{"compound": "(100) BiGaSr surface", "space_group": "Pnma", "system": "12.5 Å thick film", "method": "vdW-DF3-opt1", "density of electronic states g(E) within roughly 0.2 eV on either side of the Fermi level [states/eV per atom]": 0.354}
{"compound": "Sb2SSeTe", "system": "neutral Se vacancy defect (v_Se) in a sheet, periodic cell with 20 atoms", "method": "LDA", "ionisation energy [eV]": 4.98}
{"compound": "(100) ZnLi2SiS4 surface", "space_group": "I-4", "system": "5.5 Å thick film", "method": "HSE06", "computed min. direct gap [eV]": 4.015}
{"compound": "AuAgAs2O4", "space_group": "Pm", "method": "rev-vdW-DF2", "ΔHf [eV per atom]": -0.71}
{"compound": "(10-10) ZnMn2C surface", "space_group": "P6_3/mmc", "system": "7.3 Å thick film", "method": "HSE06", "remark": "doubtful: it includes the strain energy of another functional's geometry", "surface energy [J/m²]": 1.56}
{"compound": "beta-YDS", "space_group": "C2/m", "system": "Pt replacing Si (Pt_Si), 1 in every 6 substituted", "method": "HSE06", "substitution energy [eV]": 10.71}
{"compound": "V3S4", "space_group": "P63/m", "system": "Sn substituting for V, 1 in 12", "method": "PBEsol", "density of electronic states g(E) within roughly 0.4 eV on either side of the Fermi level [states/eV per atom]": 0.581}
{"compound": "MnYGeO5", "space_group": "P-1", "system": "Sb replacing Ge (Sb_Ge), 1 in every 4 substituted", "method": "r2SCAN+rVV10", "M_tot per cell [μB]": 1, "largest atomic spin magnetic moment [μB]": 4.259}
{"compound": "(110) Ir5TiSc4 surface", "space_group": "P4/mmm", "system": "8.7 Å thick film", "method": "MS-B86bl", "computed E_gap [eV]": 0.00}
{"compound": "Rh2Ge", "system": "(100) slab, slab thickness of about 11 Å", "method": "LDA", "vacuum work function [eV]": 4.85}
{"compound": "hexalithium uranate (Li6UO6)", "space_group": "R-3m", "system": "(10-11) facet, 5.2 Å thick film", "method": "HSEsol", "CBM depth below vacuum [eV]": 1.58}
{"compound": "ZnSiSb2", "space_group": "I-42d", "system": "(110) surface, 12.8 Å film", "method": "HSE06", "CBM depth below vacuum [eV]": 4.38}
{"compound": "(100) Ag2BaGeS4 surface", "space_group": "I222", "system": "10.0 Å thick film", "method": "HSE06", "remark": "doubtful: a label or description may not fit the structure that was computed", "ionisation energy [eV]": 5.83}
{"compound": "L12 Pd3V", "method": "PBEsol+DMFT", "long-time d-shell moment in the paramagnet (maximum over sites) [μB]": 1.731, "maximum equal-time d-shell moment [μB]": 2.444}
{"compound": "Sr2ZnAl3", "space_group": "Cm", "system": "(010) surface, 11.7 Å film", "method": "HSE06", "computed E_gap [eV]": 0.00}
{"compound": "(11-20) AgAu surface", "space_group": "P-6m2", "system": "4.3 Å thick film", "method": "r2SCAN+rVV10", "density of electronic states g(E) within roughly 0.2 eV on either side of the Fermi level [states/eV per atom]": 0.244}